First-principles data

Ca2Pt3AlSi4 (C222)
functional: OFR2
D(E) averaged from about 0.4 eV below to about 0.4 eV above EF: 0.355 states/eV per atom

Zn2Hg2CdSe5 (11-20) surface (#160), 6.3 Å thick film
functional: r²SCAN
conduction band minimum below the vacuum level: 4.22 eV

ordered In0.25Ga0.75S (#8)
functional: MACE-MPA-0+D3(BJ) (machine-learned potential)
isotropic shear modulus μ (Hill approximation): 22.86 GPa
VRH Young's modulus: 55.55 GPa
Γ-point frequency of the computational cell's topmost phonon branch: 347.8 cm-1
GaS–InS mixing energy (R-3m endmembers as reference): 20.56 meV/atom
Poisson's ratio (Hill): 0.215

AgCa2 (#62), neutral interstitial calcium, supercell of 24 atoms
functional: LDA
D(E) averaged from about 0.4 eV below to about 0.4 eV above EF: 0.846 states/eV per atom

WCl3Br (#12)
functional: HSE06+D3(BJ)
calculated HOMO-LUMO gap: 1.081 eV

TaHfS2Se2 (#8)
functional: r2SCAN+D3(BJ)
average spacing between adjacent layers: 6.067 Å

Mg4Zr5 (I4/mmm), (100) surface, 14.1 Å film
functional: HSE12s
electron work function: 3.27 eV

CoHfSi (001) surface (#62), 3.5 Å thick film
functional: r²SCAN
electron work function: 3.63 eV

Pd3Ca2Sb (#194), tin dopant on an antimony site, sublattice concentration 1/6
functional: SOGGA
remark: doubtful: it includes the strain energy of another functional's geometry
ΔE_sub: 0.24 eV

Zn2Ir4TiHf (#119)
functional: r²SCAN
D(E) averaged from about 0.4 eV below to about 0.4 eV above EF: 0.374 states/eV per atom

Nb2CuAl3 (P63/mmc), (10-10) surface, 8.8 Å film
functional: r²SCAN
surface energy per unit area: 2.25 J m⁻²

NaMnGe2O6 (C2/c), N substituting for O (4-fold site), 8.33% N
functional: BLYP
total spin moment per cell: 7 Bohr magnetons
highest spin moment of any atom: 3.569 Bohr magnetons

Al3PtTiTa (#186)
functional: r²SCAN
D(E) averaged from about 0.4 eV below to about 0.4 eV above EF: 0.641 states/eV per atom
Ta2PtAl3–Ti2PtAl3 mixing energy (P63/mmc endmembers as reference): 30.35 meV/atom

Zr2N2O (100) surface (#12), 15.6 Å thick film
functional: r²SCAN
mean nearest-neighbour (NN) spacing: 2.112 Å
height difference between the highest and lowest nuclei in the film: 14.23 Å
min. internuclear distance: 2.026 Å

La4Si3 (#220), neutral vacancy on the lanthanum sublattice, supercell of 28 atoms
functional: PBEsol
D(E) averaged from about 0.4 eV below to about 0.4 eV above EF: 0.758 states/eV per atom

GaMnLa3S7 (#173), neutral interstitial oxygen, supercell of 24 atoms
functional: MGGAC
remark: not the ground state
total spin moment per cell: 10 Bohr magnetons
highest spin moment of any atom: 4.412 Bohr magnetons